Y₂Au₆In in No. 164 by DFT (r2SCAN) -> unscreened Drude ħω_p 4.75 eV, unscreened plasma energy (minimum over polarisation directions) 4.22 eV, lowest plasmon energy 10.61 eV, negative of the ratio of the real to the imaginary part of the permittivity at 633 nm 0.70, solar absorptance αs (opaque) 30 %, light transmittance τv of a 10 nm layer 29 %
SrAgTe₂S₄ in No. 121 by DFT (r2SCAN) -> unscreened Drude ħω_p 2.85 eV, unscreened plasma energy (minimum over polarisation directions) 2.63 eV, lowest plasmon energy 17.53 eV, negative of the ratio of the real to the imaginary part of the permittivity at 633 nm 0.53, solar absorptance αs (opaque) 47 %, light transmittance τv of a 10 nm layer 42 %